Calculated properties

When monoclinic Al$_{2}$As$_{3}$Ga$_{2}$Sb (Cm) is calculated with PBE+D3(BJ), the hole conductivity effective mass (directional harmonic mean) is 0.127 m₀.